First-principles data

| Compound | Symmetry | Method | Calculated smallest valence-to-conduction band gap at the same k-point [eV] |
|---|---|---|---|
| orthorhombic BaSrAu₂P₂ | Imm2 | M06-HF | 3.213 |